First-principles data

MoWSi4 in Cmmm; PBE; volume per atom: 13.6 Å³/atom